Computed values

Q: What does DFT-LDA give for ZrPtZn in P-62m?
A: The formation energy is -0.8 eV per atom.

Task: estimate the HSE06 hybrid DFT result for W2GeSi3 in Immm (remark: doubtful: it includes the strain energy of another functional's geometry).
Answer: formation energy -0.2 eV per atom

Task: estimate the r2SCAN+rVV10 result for La2CoAg in P21/m.
Answer: formation energy -0.1 eV per atom

Task: estimate the r2SCAN meta-GGA result for MgGaAlSe2STe in P1.
Answer: formation energy -1.0 eV per atom